{"formula": "Y6C2NSe3", "sg": "C2/m", "xc": "r2SCAN meta-GGA", "remark": "metallic, and in good metals electrons carry most of the heat", "K/G": 1.46, "longitudinal sound velocity [km s⁻¹]": 6.03, "vt [km s⁻¹]": 3.61, "average speed of sound [km s⁻¹]": 3.99, "T_Debye [K]": 440, "minimum lattice thermal conductivity κ_min [W/(m K)]": 1.0}
{"formula": "Zr6PtGe2", "sg": "P-62m", "xc": "r2SCAN meta-GGA", "plasma frequency ωp [eV]": 3.01, "RMS Fermi velocity [×10⁵ m/s]": 2.87, "product of resistivity and mean free path [×10⁻¹⁶ Ω m²]": 16.4, "min. plasma freq. [eV]": 1.97, "highest plasma frequency ωp in any direction [eV]": 4.41, "resistivity–mean free path product along the best axis [×10⁻¹⁶ Ω m²]": 8.02}
{"formula": "Ir2Ti5V", "sg": "P-4m2", "xc": "r2SCAN meta-GGA", "Fermi-level DOS projected onto Ti 3d orbitals (per eV per Ti atom)": 0.82, "Fermi-level DOS projected onto V 3d orbitals (per eV per V atom)": 0.92, "Fermi-level DOS projected onto Ir 5d orbitals (per eV per Ir atom)": 0.26}
{"formula": "Rb4Re6S13", "sg": "C2/c", "xc": "r2SCAN+rVV10", "V/N [A^3/atom]": 24.2}
{"formula": "C8H5F3N2O", "sg": "P-1", "xc": "r2SCAN+rVV10", "number of electrons in occupied 2p states per N atom": 3.6, "normalized first moment of the occupied N 2p projected density of states about the VBM [eV]": -4.58, "number of electrons in occupied 2p states per F atom": 5.2, "normalized first moment of the occupied F 2p projected density of states about the VBM [eV]": -6.19}
{"formula": "LaIrPO", "sg": "P4/nmm", "xc": "r2SCAN meta-GGA", "average QTAIM charge of La [e]": 2.00, "average QTAIM charge of Ir [e]": -0.39, "average QTAIM charge of P [e]": -0.27, "average QTAIM charge of O [e]": -1.34}
{"formula": "B4GaNa3O9", "sg": "P21/m", "xc": "r2SCAN shifted to the HSE06 gap", "principal refractive index at 589 nm (33° from a)": 1.55, "refractive index n along [010] at λ = 589 nm": 1.57, "n at 589 nm along the indicatrix axis 24° from the crystallographic c axis": 1.60}
{"formula": "B3CHf3", "sg": "Cmcm", "xc": "r2SCAN meta-GGA", "L* (CIELAB colour)": 74, "redness (a*)": 0.00, "yellowness (b*)": -1, "CIELAB chroma": 1}
{"formula": "Ga2PdPt9", "sg": "P4/mmm", "xc": "r2SCAN meta-GGA", "L* (CIELAB colour)": 84, "redness (a*)": -1, "yellowness (b*)": 4, "CIELAB chroma": 4}
{"formula": "U2Am3O10", "sg": "C2/m", "xc": "r2SCAN+U", "absolute value of the spin moment μS at the U site (SOC included) [μB]": 0.91, "absolute value of the spin moment μS at the Am site (SOC included) [μB]": 5.03, "net μ_spin (SOC) [μB per formula unit]": 18.35}
{"formula": "C20H6F12O12S4", "sg": "P-1", "xc": "r2SCAN+rVV10", "V/N [A^3/atom]": 11.3}
{"formula": "CuHfIn", "sg": "P63mc", "xc": "r2SCAN meta-GGA", "density of states at the Fermi level [per eV per atom]": 0.21}